Calculations on the reaction O-H* + Hf(NMe2)4 → O-Hf(NMe2)3* + HNMe2 (Hf(NMe2)4 = tetrakis(dimethylamido)hafnium) at a full inhibitor layer of phenylphosphonic acid (bound by PhPO3H2 + OH* → PC6H5O3* + H* + H2O; 3.3 per nm²) on OH-terminated amorphous HfO$_{2}$ (6.7 OH nm⁻²) (simulation cell cross-section 1.19 nm²) with r²SCAN+rVV10 (remark: one patch of a glass that a learned potential made) yield a q$_{B}$(reacting O, TS) from Bader charge analysis of -1.34 e, a q$_{B}$(reacting H, TS) from Bader charge analysis of 0.56 e, a q$_{B}$(reacting Hf, TS) from Bader charge analysis of 2.46 e and a q$_{B}$(reacting N, TS) from Bader charge analysis of -1.25 e. With r²SCAN+rVV10, we obtain for the reaction CoCp(CO)2 → Co(C5H5)(CO)* + CO (CoCp(CO)2 = dicarbonyl(cyclopentadienyl)cobalt) at a full inhibitor layer of bis(dimethylamino)dimethylsilane (bound by SiMe2(NMe2)2 + H* → SiC4H12N* + C2H7N; 2.1 per nm²) on OH-terminated amorphous SiO$_{2}$ (4.1 OH nm⁻²) (simulation cell cross-section 1.45 nm²) (remark: its electronic state is in doubt; one patch of a glass that a learned potential made; the slab has a lower form) a q$_{B}$(reacting O, TS) from Bader charge analysis of -1.42 e, a q$_{B}$(reacting Co, TS) from Bader charge analysis of 0.80 e and a q$_{B}$(reacting C, TS) from Bader charge analysis of 1.06 e.